DFT results

CoPt3 (Pm-3m), Pd substituting for Co, 1 in 8 by DFT (PBEsol) -> substitutional energy -0.05 eV
beta-Ga2Se3 (Cc), Cu substituting for Ga (site 2 of 2), 1 in 12 by GAM (remark: doubtful: it includes the strain energy of another functional's geometry) -> substitutional energy 2.29 eV